Q: What does DFT-r2SCAN give for Sc2Ga3Al3 (Pmmm)?
A: The permittivity at 633 nm (ε1) is 11 and the permittivity at 633 nm (ε2) is 39.

Q: What does DFT-r2SCAN give for V2FePd6 (Fmmm)?
A: The mean Bader basin volume (V) is 10.2 Å³, the mean Bader basin volume (Fe) is 11.2 Å³ and the mean Bader basin volume (Pd) is 16.3 Å³.

Task: estimate the r2SCAN+rVV10 result for ZnSb2 (P21/c).
Answer: mean Bader basin volume (Zn) 19.2 Å³ and mean Bader basin volume (Sb) 36.1 Å³

Task: estimate the DFT-r2SCAN result for ScPt2Zn (P4/mmm).
Answer: energy of formation -1.03 eV/atom

Task: estimate the r2SCAN+rVV10 result for NpHTeI (R3m).
Answer: field gradient Vzz (I) 7.08 ×10²¹ V/m², field gradient's asymmetry (I) 0.00, quadrupole coupling size (I) 118 MHz and highest NQR line (I) 35.3 MHz

Task: estimate the DFT-r2SCAN result for ScRhSb₂ (P3̄m1).
Answer: states at the Fermi level per eV per atom of its element (Sc 3d) 0.57, states at the Fermi level per eV per atom of its element (Rh 4d) 0.46, states at the Fermi level per eV per atom of its element (Sb 5s) 0.045 and states at the Fermi level per eV per atom of its element (Sb 5p) 0.18

Task: estimate the DFT-r2SCAN result for Ni₁₄GaAs (P4/mmm).
Answer: magnetisation 0.54 T and spin polarisation at Fermi level -75 %

Q: What does DFT-r2SCAN give for LiBi₂PtO₆ (P2₁/c)?
A: The mean Bader charge (Li) is 0.91 e, the mean Bader charge (Bi) is 2.01 e, the mean Bader charge (Pt) is 1.67 e and the mean Bader charge (O) is -1.10 e.

Task: estimate the DFT-r2SCAN result for Cr₆CN₃ (P1).
Answer: electrons per atom (filled shells, Cr 3d) 4.7, band centre from the Fermi level (filled shells, Cr 3d) -2.89 eV, electrons per atom (filled shells, C 2p) 3.4, band centre from the Fermi level (filled shells, C 2p) -4.42 eV, electrons per atom (filled shells, N 2p) 4.2 and band centre from the Fermi level (filled shells, N 2p) -5.76 eV

Q: What does DFT-r2SCAN give for Pd₉PtSb₂ (P4/mmm)?
A: The plasma frequency is 2.90 eV, the rms Fermi velocity is 3.04 ×10⁵ m/s, the resistivity times mean free path is 19.9 ×10⁻¹⁶ Ω m², the lowest plasma frequency is 2.78 eV, the highest plasma frequency is 3.13 eV and the resistivity times mean free path along best axis is 17.3 ×10⁻¹⁶ Ω m².

Q: What does DFT-HSE06 give for Fr₂TlPdF₆ (Fm3̄m)?
A: The calculated least direct gap is 1.82 eV.

Q: What does DFT-r2SCAN give for Sr₂Zn₅Sn₃ (P4mm)?
A: The reflectance (450 nm) is 54 %, the reflectance (550 nm) is 57 %, the reflectance (633 nm) is 55 % and the reflectance (650 nm) is 54 %.